Computed values

Compound	Symmetry	Case	Functional	CBM depth below vacuum [eV]
MgCdZn2Te4(11-20)	R3m	8.8 Å film	r2SCAN+D3(BJ)-ATM	3.36
PtSSe	C2/m	sheet, 1 layer	BEEF-vdW	4.71